First-principles data

monoclinic Ga2O3, Hf_{Ga}-V_{Ga} associate, charge -1, spin 1/2, on the Ga site with 4 O at a mean 1.84 Å and the Ga site with 4 O at a mean 1.84 Å, about Cs symmetry, nucleus: Hf with 6 O at 2.04 to 2.08 Å, part of the defect, 3.74 Å from the atom with the most spin by PBEsol on HSE06 geometries (remark: this charge is never the stable one) → net spin on the atom (in its Voronoi cell) -0.001 electrons
wurtzite GaN (P6_3mc, #186), P_{N}-P_{N} associate, charge +1, spin 1/2, about Cs symmetry, nucleus: P with 4 Ga at 2.23 to 2.29 Å, part of the defect and with the most spin, mean of 2 alike by DD-PBE0 on HSE06 geometries (remark: this charge is never the stable one) → net spin on the atom (in its Voronoi cell) 0.276 electrons
m-HfO2, La_{Hf}-La_{Hf} associate, charge -1, spin 1/2, about C1 symmetry, nucleus: Hf with 7 O at 2.06 to 2.20 Å, 2.16 Å from the atom with the most spin by PBEsol on HSE06 geometries (remark: this charge is never the stable one) → net spin on the atom (in its Voronoi cell) -0.012 electrons
4H-CSi, C_{Si}-C_{i} associate, 4H polytype, charge +1, spin 1/2, on the quasi-cubic site of Si, about Cs symmetry, nucleus: C with 1 C at 1.52 Å and 3 Si at 1.88 to 1.98 Å, 1.52 Å from the atom with the most spin, mean of 2 alike by r2SCAN on HSE06 geometries → net spin on the atom (in its Voronoi cell) 0.024 electrons